## Sn2GeSiO8 [P3]
SevenNet-l3i5 (machine-learned potential) results
remark: without LO-TO splitting
ω_max(Γ): 1044 cm-1

## SnGe₄S₃Te₂ [No. 160], -3% uniaxial strain along [1-100]
rev-vdW-DF2 results
a-axis lattice constant: 3.948 Å
unit-cell edge length c: 52.19 Å
mass per unit volume: 5.278 g cm⁻³
mean NN distance: 2.664 Å
shortest center-to-vertex distance in the Te coordination polyhedron: 2.779 Å
d_max from Te to its first coordination shell: 3.207 Å

## WMoN₂ [No. 187]
optB88-vdW results
DOS near EF (about ±0.2 eV): 0.428 states/eV per atom

## Li₆O₂ClBr [No. 123], +2.4% uniaxial strain along [001]
LDA results
E_strain: 1.704 meV/atom
uniaxial stress σ (positive in tension): 1.986 GPa

## Na2S [P63/mmc]
LDA results
energy relative to the Fm-3m phase: 83.28 meV/atom

## Li3PS4 [Pmn21]
PET-OMat-S (machine-learned potential) results
E_form: -0.96 eV/atom

## cubic LaCuO₃, started as P4/mmm
r²SCAN+D4 results
remark: doubtful: it includes the strain energy of another functional's geometry
energy relative to the R-3c phase: 16.34 meV/atom

## AlPS₄ [No. 112]
LDA results
minimum optical phonon frequency ω_min at the Γ point (imaginary modes negative): 72.61 cm-1

## Fe₂Ni₅ [No. 71]
PBE results
a-axis lattice constant: 2.503 Å
cell length b: 3.554 Å
unit-cell edge length c: 17.54 Å
mass per unit volume: 8.621 g cm⁻³
mean NN distance: 2.491 Å

## SnCd₂Se₂Te [No. 156]
rev-vdW-DF2 results
volume per atom: 26.0 Å³/atom

## W₂MoN₃ [No. 187], +2% biaxial strain in the (0001) plane
PET-MAD-S 1.6 (machine-learned potential) results
volume per atom: 10.4 Å³/atom

## ScY₂Al₂N₅ [No. 160]
PBEsol results
calculated Eg^dir: 2.443 eV

## TaNbAsP [No. 44]
LDA results
DOS near EF (about ±0.2 eV): 0.163 states/eV per atom
average vF: 3.291 10⁵ m/s

## SmSbTe [No. 129]
SCAN results
DOS near EF (about ±0.2 eV): 1.165 states/eV per atom
spin polarisation of the electronic states near the Fermi level: 56.17 %
maximum site-projected spin moment: 5.267 μ_B

## HfPtS₄, 2D sheet
rSCAN results
E_vac − E_CBM: 5.37 eV

## Mg₂ZnO₃ [No. 139], +3% shear strain between [001] and [110]
PBEsol results
E_strain: 3.251 meV/atom
shearing stress (τ): 3.651 GPa